Computed values

[HISS] vacancy on the Si site near the interface of SiO2 and relaxed Si0.5Ge0.5 (001), 1.8 Å into the Si0.5Ge0.5 from interface 2, at a site bonded to 1 Ge + 1 O + 2 Si, Fermi level at the VBM of Si0.5Ge0.5, against Si (remark: one site in one model; not checked against measurements): formation energy (q = -2) = 4.64 eV